With PBE+D3(BJ), we obtain for a sheet of MoCrO5S in Pm (1 layer) (remark: doubtful) a cleavage energy of 0.27 J m-2.
With DFT (PBEsol), we obtain for a neutral P vacancy (next to 2 Al and 2 In) in In2AlP2Sb in Imm2 (30-atom cell, from the pure elements) an E_form of 2.89 eV.
Calculations on W3Mo in No. 65 with EAM (force field) yield an average volume per atom of 15.8 A^3/atom.
With DFT (r2SCAN), we obtain for a neutral carbon monovacancy (VC) (next to 2 Al, 2 Hf and 2 Zr) in HfZr2AlC4 in No. 47 (32-atom simulation cell) a mean outward displacement of first-shell atoms from the defect site of 0.166 Å and a greatest distance moved by any host atom of 0.242 Å.
Calculations on the (110) surface of chalcopyrite ZnGeP2 in I-42d (3.9 Å film) with r2SCAN+D3(BJ) yield an E_vac − E_CBM of 4.42 eV. Experiment gives ZnGeP2 (I-42d) an electron affinity of 3.58 eV.
With DFT (PBE), we obtain for a (100) slab of MnP-type NiSi (5.1-Å-thick slab) an average nearest-neighbor distance of 2.280 Å, a z_max − z_min of the slab's atomic positions of 4.174 Å and a separation of the closest pair of atoms of 2.266 Å.
With DFT (PBEsol), we obtain for a (111) slab of Mn3Ge in No. 221 (8.3-Å-thick slab) a work function Φ of 4.71 eV.
Calculations on PtNiGeSi in No. 31 with DFT (PBEsol) yield a N(E_F) of 0.308 states/eV per atom.